Computed values

When an O atom (neighbours Zn at 1.93 Å (which has 4 O), Zn at 2.01 Å (4 O), Zn at 2.03 Å (4 O), In at 2.11 Å (5 O)) in amorphous multicomponent oxide with In, Ga and Zn cations in a mole ratio of 1:1:2 (undefected host, quenched structure no. 2, broadening width 1 eV, energies corrected to reproduce the experimental peak in ZnO) is calculated with r2SCAN with half a core hole (remark: such values missed their lab check; a learned potential made the glass), the O K-edge onset energy (σ = 0.25 Mb) is 532.12 eV, the absorption-weighted mean photon energy ⟨E⟩ at the O K edge from 528 to 548 eV is 538.78 eV, the energy position of peak 1 of 3 in the O K-edge X-ray absorption near-edge structure is 535.2 eV, the position of the 2nd of 3 oxygen K-edge absorption peaks is 537.6 eV and the O K-edge XANES peak position (peak 3 of 3) is 544.7 eV.

When the dissociation of adsorbed CH3CH2CH into adsorbed CH3CH2C and H on the Co/Si-terminated CoSi(100) surface is calculated with RPBE//rev-vdW-DF2 (remark: not checked against measurements), the ΔE_r (each adsorbed species calculated separately) is 0.51 eV.

We ran RPBE//rev-vdW-DF2 on CO* on Si-terminated PtSi(011) (axis setting b < a < c) (surface cell area 1.58 nm²) (remark: not checked against measurements; the surface itself rearranges; at best metastable in rev-vdW-DF2) and found that its mean adsorption energy (per adsorbate, negative for favorable adsorption) at a surface density of 7.6 nm⁻² is -0.20 eV and its mean adsorption energy (per adsorbate, negative for favorable adsorption) at a surface density of 10.8 nm⁻² is 0.12 eV.

We ran HSE06 ΔSCF on r2SCAN geometries on a Ga atom (with a share of the trapped electrons; neighbours O at 1.88, 1.88 and 1.94 Å; nearest metal Ga at 2.46 Å; 1.31 Å from the defect) at an O vacancy holding one H (charge -1; as H on metal; the missing O was bonded to 3 Ga; nearest metals Ga at 1.3 Å, Ga at 1.8 Å, Ga at 2.5 Å, Ga at 3.0 Å and Ga at 3.1 Å) in Ga2O3 in the amorphous phase (remark: not checked against measurements; a learned potential made the glass; metals trap two of the electrons, and in HSE06 such forms are almost never as stable as charge +1; without the cell's charged background, about 0.2 eV higher per unit of positive charge) and found that its ΔBE(Ga 2p) relative to the Ga mean in the defect-free film is -0.16 eV.

We ran unimolecular rate theory on ωB97M(2)//PBE0-D3(BJ) on gaseous WOI3 (10 Pa in 100 Pa N2) (remark: the same calculation in ωB97M-V missed its lab check on main-group rates) and found that its log10 of the upper limit to the total single-step unimolecular decomposition rate in s⁻¹ at 100 °C is -18.9, its log10 of the upper limit to the total single-step unimolecular decomposition rate in s⁻¹ at 200 °C is -11.9, its log10 of the upper limit to the total single-step unimolecular decomposition rate in s⁻¹ at 300 °C is -7.6, its log10 of the upper limit to the total single-step unimolecular decomposition rate in s⁻¹ at 400 °C is -4.6 and its minimum possible temperature for the overall single-step unimolecular decomposition rate to reach 0.01 s⁻¹ is 530 °C.

When a free-standing (100) film of 4 cation layers cut from anatase (I41/amd) TiO2 (bare) is calculated with r2SCAN+rVV10 (remark: not checked against measurements; the k-mesh can miss a band edge), the mean electron affinity χ of the two faces, referenced to the bulk conduction band minimum is 4.75 eV.

We ran harmonic transition-state theory on RPBE//rev-vdW-DF2 on the elementary step SiCl4* + * → SiCl3* + Cl* on TaSi2(10-12) with Si termination and found that its log10 of the reverse rate constant in s⁻¹ at 300 °C, per site at unit coverages is 0.8 and its common logarithm of the reaction probability per molecule striking the surface from the gas at 300 °C is -12.6.

When wurtzite GaN with Zn on 8.33% of the cation sites and Nb on 4.17% of the cation sites (stress-free, one quasi-random Ga42Zn4Nb2N48 cell) is calculated with r2SCAN+rVV10, the mean Born effective charge of gallium at right angles to the c axis is 2.68 e, the mean Z*_zz of Ga (z ∥ c) is 2.81 e, the mean Born effective charge of zinc at right angles to the c axis is 1.90 e, the mean Z*_zz of Zn (z ∥ c) is 1.99 e, the mean Born effective charge of niobium at right angles to the c axis is 3.84 e and the mean Z*_zz of Nb (z ∥ c) is 4.42 e.